{"compound": "Cs3Cu3Mg2ZnTe6", "space_group": "Imm2", "system": "Te vacancy", "method": "the study of a defect in HSE06 (with r²SCAN's lattice and size correction)", "HSE06 donor ionization energy [eV]": 1.47, "distance of the deepest anion-vacancy transition level from the closest band edge in HSE06 [eV]": 0.71}
{"compound": "KLa4Zn2GeAsO5", "space_group": "P2_1/m", "method": "r²SCAN", "shear elastic modulus [GPa]": 37, "Young's modulus [GPa]": 95}
{"compound": "LaTiSbO6", "space_group": "P312", "method": "HSE", "calculated smallest direct gap [eV]": 4.88, "calculated band-gap energy (incl. SOC) [eV]": 4.74, "ρ [g/cc]": 5.51, "energy above the convex hull of competing phases [meV/atom]": -13}
{"compound": "Ba2Ti2Si3O12", "space_group": "P2_13", "method": "r²SCAN", "K0 [GPa]": 106}
{"compound": "Sc3RhS6", "space_group": "C2/c", "method": "r²SCAN+D4", "magnetic moment per atom [μB/atom]": 0.0}
{"compound": "FeMo(BO3)2", "space_group": "R-3", "method": "r²SCAN+U", "K0 [GPa]": 195}
{"compound": "RhTaO4", "space_group": "Cmm2", "method": "r²SCAN", "ρ [g/cc]": 8.60, "energy above the convex hull of competing phases [meV/atom]": 27, "cohesion energy [eV per atom]": 6.30}
{"compound": "NaSi3As3", "space_group": "P6_3/m", "method": "r²SCAN+rVV10", "shear elastic modulus [GPa]": 9, "Young's modulus [GPa]": 23}